isolated B atom on free-standing pristine single-layer 1H-WSe2 by r2SCAN+rVV10 (remark: r2SCAN+rVV10 missed the one such barrier measured; bonds of the sheet break open; a lower site may be missing; the top is no saddle, but the path's highest minimum; only between two bound sites, not for getting free) → permeation barrier from the most stable adsorption site 1.17 eV
one V atom on free-standing monolayer 1T-SnS2 with two S vacancies, one in each face and as close as they can be by RPBE on r2SCAN+rVV10 geometries (remark: not checked against measurements; may not be converged; assumes that the spin changes freely; a lower state that displaces an atom of the sheet isn't counted) → through-sheet diffusion barrier from the deepest site 1.26 eV